{"formula": "Mg6Ga10Al", "sg": "P-31m, No. 162", "xc": "r²SCAN", "unscreened plasma energy of the conduction electrons [eV]": 7.09, "smallest principal value of unscreened ħω_p [eV]": 7.02, "ħω of the lowest plasmon [eV]": 13.31, "localised surface plasmon Q factor (−ε1/ε2) for 633 nm light": 1.6, "solar absorptance of an opaque sample [%]": 14, "fraction of daylight transmitted by a 10-nm-thick film [%]": 12}
{"formula": "RbAg2CuSe2", "sg": "Pnnm, No. 58", "xc": "r2SCAN+rVV10", "energy spacing of the two uppermost valence bands [eV]": 0.18}